First-principles data

formula & space group & theory & polycrystalline P-wave velocity [km/s] & shear sound speed (polycrystalline) [km/s] & Debye temperature (elastic) [K] \\
\hline
GaNi2Pt & I-4m2 & DFT-PBEsol & 4.900 & 2.285 & 331.6 \\
BiCa2Mg2P2SbSr2 & Cm & DFT-PBEsol & 4.262 & 2.485 & 269.8 \\
Ir2Ta & Cmcm & DFT-PBEsol & 4.979 & 2.689 & 361.4 \\
Li2ZnSi & F-43m & PET-OMat-S (machine-learned potential) & 5.925 & 3.609 & 495.4 \\